crystal & system & method & remark & thermochemical reaction threshold ΔE(0 K) [eV] \\
\hline
dissociative electron ionisation of an isolated MgBr$_2$ molecule into MgBr⁺, atomic bromine and 2 outgoing electrons & - & B2GP-PLYP-D3(BJ)//ωB97X-D3(BJ) & not checked against measurements & 11.68 \\
the gas-phase dissociative ionization e⁻ + GeO2 → GeO + O⁺ + 2 e⁻ & - & B2GP-PLYP-D3(BJ)//ωB97X-D3(BJ) & not checked against measurements & 16.60 \\
the gas-phase dissociative ionization e⁻ + MeN=CH2 → CH2NCH2 + H⁺ + 2 e⁻ & parent molecule: N-methylmethanimine & r²SCAN-D4//ωB97X-D3(BJ) & - & 17.04 \\
gas-phase dissociative ionization e⁻ + Ir(EtCp)(CO)2 → Ir(CO)2 + EtCp⁺ + 2 e⁻ & - & B2GP-PLYP-D3(BJ)//ωB97X-D3(BJ) & not checked against measurements; a ground state's spin is unsure & 12.25 \\
the gas-phase dissociative electron attachment e⁻ + SiCl3(O2CH) → SiCl2(O2CH)⁻ + Cl & - & B2GP-PLYP-D3(BJ)//ωB97X-D3(BJ) & not checked against measurements & 1.73 \\
gas-phase ion-pair formation e⁻ + Ni(CO)2(NCMe) → Ni(CO)(NCMe)⁻ + CO⁺ + e⁻ & NCMe: acetonitrile & B2GP-PLYP-D3(BJ)//ωB97X-D3(BJ) & not checked against measurements; the double hybrid and the other functionals disagree; spin-contaminated & 17.35 \\
electron-induced loss of a singly charged hydrogen cation from gas-phase SiH$_2$(OH) leaving neutral SiH(OH) and 2 free electrons & - & PBE0-D3(BJ)//ωB97X-D3(BJ) & not checked against measurements & 16.08 \\
reaction Ir(OH)$_3$(g) + e⁻ → Ir(OH)$_2$⁺(g) + OH⁻(g) + e⁻ & - & B2GP-PLYP-D3(BJ)//ωB97X-D3(BJ) & not checked against measurements; includes a large, rough spin-orbit shift & 9.98 \\